Crystal, Symmetry, Case, Method, Remark, Heat of formation [eV atom⁻¹], experiment
Sr2HfNbO6, P4/mmm, -, DFT-PBEsol, -, -3.20, -
AlGe2Sn, Pmm2, -, MACE-MPA-0 (machine-learned potential), -, 0.18, -
PdPt3Si4, Pm, -, DFT-PBE, -, -0.61, -
Co11Pd3, P3m1, -, DFT-PBE, doubtful: it includes the strain energy of another functional's geometry, 0.08, -
Ca2NiO6W, Fm-3m, -, DFT-PBE, doubtful: it includes the strain energy of another functional's geometry, -2.28, -
ordered In0.5Ga0.5Se, P-6m2, -, PET-OMat-S+D3(BJ) (machine-learned potential), -, -0.51, -
AlGa2N3, P6_3mc, -, DFT-PBEsol, -, -0.92, -
BClN2Sn, I-4m2, -, vdW-DF-cx, -, -0.42, -
ordered Si0.125Ge0.875, P3m1, -, revTPSS, doubtful: it includes the strain energy of another functional's geometry, 0.02, -
Cu2TiW, P4mm, -, optB88-vdW, doubtful: it includes the strain energy of another functional's geometry, 0.15, -
TaNb2VO10, Pm, -, DFT-PBEsol, -, -2.63, -
In4SSeTe2, P3m1, -, r²SCAN+D3(BJ), -, -0.54, -
Zn7S6Se, Imm2, -, DFT (LDA), -, -0.92, -
fluorite iridium(IV) oxide, Fm-3m, -, DFT (LDA), -, -0.78, "IrO2 (tetragonal, P42/mnm): formation enthalpy -249.4 kJ/mol (298 K)"
O6Pb2ScTa, P4/mmm, Pmmm initial structure, DFT-r2SCAN, -, -2.58, -
Ni3P8Zr4, P-4m2, -, DFT-PBE, -, -0.99, -
GeSn7, P-43m, -, DFT-PBE, -, 0.02, -
CoIr3Ni2Si3, I-4m2, -, DFT-PBEsol, -, -0.02, -
lithium manganese(II) phosphate, P-42_1m, -, DFT-PBEsol, not the ground state, -2.11, -
Au5Rb, P6/mmm, -, DFT-PBEsol, -, -0.12, -
Cr3Fe2LiO8, R3m, -, PBE+U, -, -2.15, -
Cs2Sn2Cl3Br3, P-4m2, -, PET-OMAD-S (machine-learned potential), -, -1.40, -
Al6As2PSb3, P31m, -, SevenNet-l3i5 (machine-learned potential), -, -0.31, -
Ag3Cu3Sn2, Pm, -, DFT-PBEsol, -, 0.02, -